According to HSE06 + SOC, holes in ThFe4P12 (space group Im-3) has a (S²σ/τ)_max at T = 900 K subject to abs(S) ≥ 100 μV/K of 11 ×10¹⁰ W/(m K² s).
At the r2SCAN + SOC level, mobile electrons in AgIrS2 (space group P21/m, No. 11) (remark: The undoped crystal's own electrons and holes change the coefficient by 10 μV/K or more up to 10¹⁸ per cm³ at 900 K, and the second set's often at heavier doping and lower temperature too. Those values hang on the gap, and on giving electrons and holes the same relaxation time. r2SCAN usually makes a gap too narrow. HSE06 gives these bands a gap of 1.82 eV) shows a maximum PF/τ at 300 K of 16 ×10¹⁰ W/(m K² s), a maximum PF/τ at 600 K of 42 ×10¹⁰ W/(m K² s) and a maximum PF/τ at 900 K of 74 ×10¹⁰ W/(m K² s).
According to HSE06 + SOC, p-type conduction in AgCuIn2Te4 (space group I-4, No. 82) has a maximum PF/τ at 300 K of 5.1 ×10¹⁰ W/(m K² s), a maximum PF/τ at 600 K of 14 ×10¹⁰ W/(m K² s) and a maximum PF/τ at 900 K of 30 ×10¹⁰ W/(m K² s).
According to HSE06 + SOC, electrons in CsNa2Be6(BO3)5 (space group C2) has a maximum PF/τ at 300 K of 3.2 ×10¹⁰ W/(m K² s), a maximum PF/τ at 600 K of 8.5 ×10¹⁰ W/(m K² s) and a maximum PF/τ at 900 K of 14 ×10¹⁰ W/(m K² s).
According to HSE06 + SOC, holes in OsSbTe (space group P21/c) has a maximum PF/τ at 300 K of 15 ×10¹⁰ W/(m K² s), a maximum PF/τ at 600 K of 34 ×10¹⁰ W/(m K² s) and a maximum PF/τ at 900 K of 42 ×10¹⁰ W/(m K² s).
According to HSE06 + SOC, mobile electrons in RbPaF6 (space group Cmme, No. 67) (remark: The electrons are so heavy that they may hop rather than move in bands, which the calculation assumes) has a maximum PF/τ at 300 K of 8.3 ×10¹⁰ W/(m K² s), a maximum PF/τ at 600 K of 7.7 ×10¹⁰ W/(m K² s) and a maximum PF/τ at 900 K of 6.3 ×10¹⁰ W/(m K² s).
According to HSE06 + SOC, mobile electrons in SrLaGa3O7 (space group Cmm2, No. 35) has a maximum PF/τ at 300 K of 2.6 ×10¹⁰ W/(m K² s), a maximum PF/τ at 600 K of 7.2 ×10¹⁰ W/(m K² s) and a maximum PF/τ at 900 K of 13 ×10¹⁰ W/(m K² s).
At the HSE06 + SOC level, p-type conduction in KScO2 (space group R-3m, No. 166) shows a maximum PF/τ at 300 K of 24 ×10¹⁰ W/(m K² s), a maximum PF/τ at 600 K of 52 ×10¹⁰ W/(m K² s) and a maximum PF/τ at 900 K of 67 ×10¹⁰ W/(m K² s).